Simulation summary

r2SCAN + SOC gives conduction-band electrons in CdB2H8 [P42nm, tetragonal] a Seebeck coefficient at 900 K (doping 1e+18 per cm³) of -551 μV/K, a Seebeck coefficient at 900 K (doping 1e+19 per cm³) of -355 μV/K and a Seebeck coefficient at 900 K (doping 1e+20 per cm³) of -182 μV/K.
r2SCAN + SOC gives conduction-band electrons in zircon-type YAsO4 a Seebeck coefficient at 900 K (doping 1e+18 per cm³) of -547 μV/K, a Seebeck coefficient at 900 K (doping 1e+19 per cm³) of -350 μV/K and a Seebeck coefficient at 900 K (doping 1e+20 per cm³) of -168 μV/K.
HSE06 + SOC predicts that holes in VBO4 [I-4] has a Seebeck coefficient at 900 K (doping 1e+18 per cm³) of 886 μV/K, a Seebeck coefficient at 900 K (doping 1e+19 per cm³) of 687 μV/K, a Seebeck coefficient at 900 K (doping 1e+20 per cm³) of 489 μV/K and a Seebeck coefficient at 900 K (doping 1e+21 per cm³) of 291 μV/K.
r2SCAN + SOC predicts that electrons in Ba5Ti2N6 [P-1] has a Seebeck coefficient at 900 K (doping 1e+18 per cm³) of -650 μV/K, a Seebeck coefficient at 900 K (doping 1e+19 per cm³) of -452 μV/K, a Seebeck coefficient at 900 K (doping 1e+20 per cm³) of -258 μV/K and a Seebeck coefficient at 900 K (doping 1e+21 per cm³) of -94 μV/K.
HSE06 + SOC gives conduction-band electrons in C15 Laves phase Pd2Ba [Fd-3m, cubic] a Seebeck coefficient at 900 K (doping 1e+18 per cm³) of -43 μV/K, a Seebeck coefficient at 900 K (doping 1e+19 per cm³) of -43 μV/K, a Seebeck coefficient at 900 K (doping 1e+20 per cm³) of -47 μV/K and a Seebeck coefficient at 900 K (doping 1e+21 per cm³) of -64 μV/K.
HSE06 + SOC predicts that holes in the valence band of AuY3O6 [P-1, triclinic] has a Seebeck coefficient at 900 K (doping 1e+18 per cm³) of 812 μV/K, a Seebeck coefficient at 900 K (doping 1e+19 per cm³) of 614 μV/K, a Seebeck coefficient at 900 K (doping 1e+20 per cm³) of 416 μV/K and a Seebeck coefficient at 900 K (doping 1e+21 per cm³) of 222 μV/K.
r2SCAN + SOC gives conduction-band electrons in NaBS2 [R-3c, rhombohedral] a Seebeck coefficient at 900 K (doping 1e+18 per cm³) of -784 μV/K, a Seebeck coefficient at 900 K (doping 1e+19 per cm³) of -585 μV/K, a Seebeck coefficient at 900 K (doping 1e+20 per cm³) of -386 μV/K and a Seebeck coefficient at 900 K (doping 1e+21 per cm³) of -184 μV/K.
HSE06 + SOC predicts that conduction-band electrons in SnTl2F6 [P-3m1, trigonal] has a Seebeck coefficient at 900 K (doping 1e+18 per cm³) of -632 μV/K, a Seebeck coefficient at 900 K (doping 1e+19 per cm³) of -435 μV/K, a Seebeck coefficient at 900 K (doping 1e+20 per cm³) of -243 μV/K and a Seebeck coefficient at 900 K (doping 1e+21 per cm³) of -95 μV/K.
HSE06 + SOC predicts that conduction-band electrons in C8H6CdCl2N4 [Cmcm, orthorhombic] has a Seebeck coefficient at 900 K (doping 1e+18 per cm³) of -752 μV/K, a Seebeck coefficient at 900 K (doping 1e+19 per cm³) of -554 μV/K, a Seebeck coefficient at 900 K (doping 1e+20 per cm³) of -355 μV/K and a Seebeck coefficient at 900 K (doping 1e+21 per cm³) of -147 μV/K.
r2SCAN + SOC predicts that conduction-band electrons in RhNaRb2F6 [Fm-3m, cubic] has a Seebeck coefficient at 900 K (doping 1e+18 per cm³) of -798 μV/K, a Seebeck coefficient at 900 K (doping 1e+19 per cm³) of -599 μV/K, a Seebeck coefficient at 900 K (doping 1e+20 per cm³) of -401 μV/K and a Seebeck coefficient at 900 K (doping 1e+21 per cm³) of -202 μV/K.
r2SCAN + SOC predicts that electrons in antiferroelectric NaCN [Pmmn] has a Seebeck coefficient at 900 K (doping 1e+18 per cm³) of -845 μV/K, a Seebeck coefficient at 900 K (doping 1e+19 per cm³) of -647 μV/K, a Seebeck coefficient at 900 K (doping 1e+20 per cm³) of -448 μV/K and a Seebeck coefficient at 900 K (doping 1e+21 per cm³) of -250 μV/K.
HSE06 + SOC predicts that holes in the valence band of Ag3PO4 [Pmn21, orthorhombic] has a Seebeck coefficient at 900 K (doping 1e+18 per cm³) of 846 μV/K, a Seebeck coefficient at 900 K (doping 1e+19 per cm³) of 647 μV/K, a Seebeck coefficient at 900 K (doping 1e+20 per cm³) of 449 μV/K and a Seebeck coefficient at 900 K (doping 1e+21 per cm³) of 251 μV/K.